At the PBEsol on HSE06 geometries level, W on Ga's site with added H (charge +4; 6.8 Å into the amorphous InGaZnO4 from the interface; nearest its centre are O at 1.1 Å, H at 1.6 Å and W at 1.6 Å) in a stack of amorphous SiO2 on amorphous InGaZnO4 (remark: atoms' shifts narrowly missed their lab check; one small model of the interface; includes a wider rearrangement of the stack; an unsure alignment) shows a defect-induced O 1s core-level binding-energy shift without final-state effects, for an individual atom 1.1 Å from the defect centre of 1.03 eV, a defect-induced O 1s core-level binding-energy shift without final-state effects, for an individual atom 1.7 Å from the defect centre of 1.77 eV, a defect-induced O 1s core-level binding-energy shift without final-state effects, for an individual atom 2.3 Å from the defect centre of 1.68 eV, a defect-induced O 1s core-level binding-energy shift without final-state effects, for an individual atom 2.4 Å from the defect centre of 1.25 eV, a defect-induced Ga 2p core-level binding-energy shift without final-state effects, for an individual atom 2.5 Å from the defect centre of 1.22 eV and a defect-induced O 1s core-level binding-energy shift without final-state effects, for an individual atom 2.7 Å from the defect centre of 2.01 eV. According to r2SCAN, an O atom (bonded to 1 In, 1 Ga and 2 Zn; 3.15 Å from the defect) at an O vacancy (charge 0; the missing O was bonded to 2 In and 2 Zn; nearest metals In at 1.3 Å, Zn at 2.1 Å, In at 2.4 Å, Zn at 3.1 Å and Zn at 3.1 Å) in a-In–Ga–Zn–O with cation ratio In:Ga:Zn = 2:1:3 (remark: such values missed their lab check; a learned potential made the glass) has a C_Q(¹⁷O) of 2.51 MHz and an asymmetry parameter of the nuclear quadrupole interaction of 0.55. According to harmonic transition-state theory on RPBE//rev-vdW-DF2, the reaction Al(CH3)Cl* → Al(CH3)* + Cl* on Al-terminated NiAl(100) has a log10 k_fwd (s⁻¹) at 200 °C of 12.2, a log10 k_fwd (s⁻¹) at 300 °C of 12.3, a log10 k_fwd (s⁻¹) at 400 °C of 12.4 and a common logarithm of the rate constant of the back reaction in s⁻¹ per site, at 300 °C and unit coverages of 6.3. According to HSE06, an N vacancy near the interface of SiO2 on Si3N4 (model 2) (3-coordinated site (all Si) in amorphous Si3N4, 4.9 Å away from interface 2) (remark: one site in one model; a metastable level; the glass itself may hold the carrier; not converged with the cell's size; this method missed its lab check; includes rebonding) has a vertical transition level relative to the a-Si3N4 valence band maximum, q = -2 → -1 of 2.13 eV, a relaxation energy after the vertical transition from charge -2 to -1 of 2.01 eV and a mass-weighted structural difference between the equilibrium geometries in charge states -1 and -2 of 9.9 amu^½ Å. At the rev-vdW-DF2 level, the band of the torsion of CH3 bonded to three Mo (mixed with the rock of CH3 bonded to three Mo; one mode per cell) at the reacting site before the step Me* + H* → CH4 (earlier: CH4 dissociates at a bond to H) on Mo(110) (clean) (1.1 nm² supercell) (remark: such values missed their lab check in r2SCAN+rVV10) shows a ν̃_harm of 457 cm-1. According to r²SCAN molecular dynamics, one impact of a neutral 50 eV Ne atom on bare Si(100), with buckled dimers (p(2×2)) (incident along the normal, aimed at a point 0.1 Å from the highest Si atom, on a line that passes 0.10 Å from Si at the top and 1.82 Å from Si 1.4 Å below the top, slab at 0 K, depths below the host's highest atom, negative above it) (remark: the pseudopotentials make the closest collision's repulsion too low; one trajectory, not a mean) has a potential energy gain after 31.1 fs of 10.38 eV, a potential energy gain after 45.6 fs of 19.20 eV, a potential energy gain after 86.4 fs of 25.17 eV and a potential energy gain after 506.5 fs of 13.09 eV. At the DLPNO-CCSD(T)/CBS//B3LYP-D4 plus ωB97M-V/SMD solvation level, In-P bond breaking by OH⁻(aq) in InP modeled as an In(OH)2(H2O)-PH2 cluster (no added explicit waters, c(etchant) = 1 mol dm⁻³, via hydrolysis) (remark: this method missed its lab check; includes the metal's uptake of water; the metal may hold too few waters; with so few waters the separated reactants lie too high, so the etchant seems too reactive) shows a reactant-complex free energy at 25 °C, referenced to the free reactants of -78.4 kJ mol⁻¹, a Gibbs free energy change from the isolated reactants to the first transition state, where the indium–oxygen bond forms and the indium–phosphorus bond breaks, at 25 °C of 27.6 kJ mol⁻¹, a ΔG(INT) vs. separated reactants, bond cleaved and no new non-water ligand on the metal, 25 °C of 21.5 kJ mol⁻¹ and a G(product complex) − G(separated reactants) at 25 °C of -52.7 kJ mol⁻¹. According to PBEsol on rescaled r²SCAN geometries, a freestanding NW (wire axis ∥ [0001], D = 1.25 nm) of hexagonal Re (P6_3/mmc) (37 atoms per period) (remark: this method missed its lab check on elements' work functions) has a work function of 4.63 eV. At the harmonic transition-state theory on RPBE//rev-vdW-DF2 level, the reaction HfCp(NH)* + H* → Hf(NH)* + CpH* on Hf/N-terminated HfN(100) (remark: the saddle is only one stage's, and another may be higher; DFT didn't follow the whole path) shows a log10 of the forward reaction rate per site in s⁻¹ at unit coverages and 200 °C of -13.4, a log10 of the forward reaction rate per site in s⁻¹ at unit coverages and 300 °C of -9.0, a log10 of the forward reaction rate per site in s⁻¹ at unit coverages and 400 °C of -5.9 and a common logarithm of the rate constant of the back reaction in s⁻¹ per site, at 300 °C and unit coverages of 9.3. According to r2SCAN, the bound I–vacancy pair, with the vacancy on the O site, in tetragonal IrO2 (P4_2/mnm) (I adjacent to 4 Ir and 6 O) has a Bader charge on I of 0.62 e and an I Bader volume of 18.5 Å³. At the r2SCAN level, a Ga atom (neighbours O at 1.88, 1.89 and 1.90 Å; nearest metal Ga at 3.03 Å; 2.27 Å from the defect) with the most spin in its sphere at an O vacancy holding one H (charge 0; as H on metal; the missing O was bonded to 3 Ga; nearest metals Ga at 1.9 Å, Ga at 2.1 Å, Ga at 2.3 Å, Ga at 3.1 Å and Ga at 3.1 Å) in amorphous Ga2O3 (remark: a learned potential made the glass; this form is never the stable one in HSE06) shows an integrated s spin density within the atom's PAW sphere of 0.183 electrons, a p component of the local spin magnetization in the PAW sphere of 0.097 electrons and a local d spin magnetization in the PAW sphere of 0.008 electrons. According to rev-vdW-DF2, a parallel bilayer of H-WTe2 on PtS2 in AbC BcB stacking (stacking written from the bottom layer up, anion sites capitalized, lattice mismatch fully accommodated by strain) (remark: not checked against measurements; sensitive to the choice of valence shells) has an energy relative to AbC AbA stacking of -13.68 meV per unit cell and an interlayer separation measured between the facing planes of atoms of 3.144 Å.